First-principles data

Pd in Fm-3m by AM05 => N(E) within ~0.2 eV of EF 2.197 states/eV per atom, average Fermi velocity 2.977 10⁵ m/s, direction-averaged Drude plasma frequency 7.499 eV, direction-averaged ρλ 4.044 10⁻¹⁶ Ω m²; vs experiment: plasma energy 6.5 eV (crystalline, Drude fit)
BNb2 in R3m by HSE12s => N(E) within ~0.2 eV of EF 0.530 states/eV per atom